Simulation summary

KAgB2Br8 (space group R-3) by r²SCAN+rVV10 shifted to the HSE06 gap => n(0) 1.90, high-frequency dielectric constant ε∞ 3.59, index of refraction at 589 nm 1.93, zero-frequency electronic birefringence Δn(0) 0.009, double refraction for 589 nm light 0.010, νd 33
NiReF6 (space group P-1) by r²SCAN+U+rVV10 shifted to the HSE06 gap => n(0) 1.60, high-frequency dielectric constant ε∞ 2.56, index of refraction at 589 nm 1.62, zero-frequency electronic birefringence Δn(0) 0.152, double refraction for 589 nm light 0.163, νd 50
CsRbCaH4 (space group I4mm) by r²SCAN shifted to the HSE06 gap => n(0) 1.68, high-frequency dielectric constant ε∞ 2.83, index of refraction at 589 nm 1.73, zero-frequency electronic birefringence Δn(0) 0.001, double refraction for 589 nm light 0.002, νd 20
ordered AuI0.75Cl0.25 (space group Cmm2) by r²SCAN+rVV10 shifted to the HSE06 gap => n(0) 2.53, high-frequency dielectric constant ε∞ 6.40, index of refraction at 589 nm 2.74, zero-frequency electronic birefringence Δn(0) 0.048, double refraction for 589 nm light 0.048, threshold energy for direct absorption of 1 per micrometer 2.82 eV